Compound	Symmetry	Case	Theory	Remark	Result
one Ag atom on free-standing pristine monolayer InSe	-	-	RPBE on r²SCAN+rVV10 geometries	the same calculation in r2SCAN+rVV10 missed its lab check	binding energy (at its deepest site, against the free atom, positive if bound) -0.12 eV
cubic Mo	Im-3m, #229	substitutional-interstitial Mg-N pair (Mg on the Mo site), supercell size: 108 sites	PBEsol on rescaled r²SCAN geometries	not checked against measurements; the interaction reaches far, so further shells and periodic images may matter	binding energy (of the most stable configuration found, positive if they attract) 0.603 eV
RuAl	Pm-3m	C-O pair (interstitial C and interstitial O), CsCl type structure, 108-site supercell, 3.66 Å apart, sharing no host neighbours, C beside 2 Al and 4 Ru, O beside 2 Al and 2 Ru	RPBE on rescaled r²SCAN geometries	not checked against measurements	binding energy (positive if they attract) -0.101 eV
Ca adatom on a free-standing 1T-PtS2 monolayer with a nearest-neighbour S divacancy across the layer, one vacancy in the top and one in the bottom face	-	-	HSE06+rVV10 on r²SCAN+rVV10 geometries	the same calculation in r2SCAN+rVV10 missed its lab check; the empty opening is metastable	binding energy (at its deepest site, against the free atom, positive if bound) 5.11 eV; energy relative to the free atom (at the transition state for passing through) -2.70 eV; energy relative to an adatom on the pristine sheet (at its deepest site) -2.23 eV; energy relative to an adatom on the pristine sheet (at the transition state for passing through) 0.18 eV
Cs single atom on pristine GaSe monolayer, free-standing	-	-	RPBE on r²SCAN+rVV10 geometries	the same calculation in r2SCAN+rVV10 missed its lab check	binding energy (at its deepest site, against the free atom, positive if bound) 0.92 eV
single Pb atom on freestanding monolayer 1H-MoSe2 with an O_Se substitutional defect in the upper face	-	-	HSE06+rVV10 on r²SCAN+rVV10 geometries	the same calculation in r2SCAN+rVV10 missed its lab check	binding energy (at its deepest site, against the free atom, positive if bound) 1.37 eV; energy relative to the free atom (at the transition state for passing through) 3.30 eV; energy relative to an adatom on the pristine sheet (at its deepest site) -0.30 eV; energy relative to an adatom on the pristine sheet (at the transition state for passing through) 4.37 eV
Ir	Fm-3m	Al-F pair (Al on Ir's site and F off-centre on a vacant Ir site), 108-site supercell, 1.81 Å apart, on lattice sites 2.72 Å apart, sharing no host neighbours, F beside 2 Ir	PBEsol on rescaled r²SCAN geometries	the same calculation in r2SCAN missed its lab check on indium's pairs in Cu and Ag; may include binding to the vacancy beside F	binding energy (positive if they attract) 0.883 eV
one Sn atom on suspended single-layer 1H-WSe2 with two adjacent Se2 double vacancies, each an empty column	-	-	HSE06+rVV10 on r²SCAN+rVV10 geometries	the same calculation in r2SCAN+rVV10 missed its lab check	binding energy (at its deepest site, against the free atom, positive if bound) 3.97 eV; energy relative to the free atom (at the transition state for passing through) -2.65 eV; energy relative to an adatom on the pristine sheet (at its deepest site) -2.99 eV; energy relative to an adatom on the pristine sheet (at the transition state for passing through) -1.66 eV